First-principles data

The initial uptake of dichlorobis(cyclopentadienyl)hafnium with no inhibitor on clean (111) surface of copper in comparison with amorphous SiO2 bearing 4.1 OH per square nanometer (P_prec = 10 Pa) was studied in transition-state theory on rev-vdW-DF2//r2SCAN+rVV10 (no better than guessing on published processes) (remark: this method missed its lab check on sticking probabilities; first steps on ideal surfaces, not a film's selectivity; one patch of a glass that a learned potential made; the limits are for a further step that takes 1 s or no time; the reference surface relaxed to a lower form; the slab has a lower form; this approach missed its lab check on selectivity; uptake on Cu(111) may be too high; uptake on SiO2 may be too low), where its lower limit of log10 of the uptake rate on Cu(111) over that on SiO2 (150 °C) equals -6.3, its lower limit of log10 of the uptake rate on Cu(111) over that on SiO2 (250 °C) equals -6.2, its lower limit of log10 of the uptake rate on Cu(111) over that on SiO2 (350 °C) equals -4.9, its upper limit of log10 of the uptake rate on Cu(111) over that on SiO2 (150 °C) equals 0.6, its upper limit of log10 of the uptake rate on Cu(111) over that on SiO2 (250 °C) equals 0.8 and its upper limit of log10 of the uptake rate on Cu(111) over that on SiO2 (350 °C) equals 1.0.